{"compound": "monoclinic O2Zr", "space_group": "P2_1/c, no. 14", "system": "Zr-site Nb complexed with Zr-site Sr, charge 0, spin 1/2, about C1 symmetry, nucleus: Zr with 7 O at 2.04 to 2.32 Å, 3.91 Å from the atom with the most spin", "method": "HSE", "remark": "this charge is never the stable one; the isotropic part is numerically unsure by about 3 MHz; the isotropic part lacks core polarization", "isotropic ⁹¹Zr hyperfine coupling a [MHz]": -7.24}
{"compound": "ordered Hf0.5Zr0.5O2", "space_group": "Pc, no. 7", "system": "Hf-site Sr complexed with Hf-site W, polar orthorhombic phase, Hf and Zr in alternate (001) planes, charge +1, spin 1/2, about C1 symmetry, nucleus: Zr with 7 O at 2.02 to 2.33 Å, 2.1 Å from the atom with the most spin", "method": "r2SCAN on HSE06 geometries", "remark": "this charge is never the stable one; the isotropic part is numerically unsure by about 3 MHz; the isotropic part lacks core polarization; in a test radical the isotropic part was over 25% off the all-electron value", "isotropic ⁹¹Zr hyperfine coupling a [MHz]": 12.5}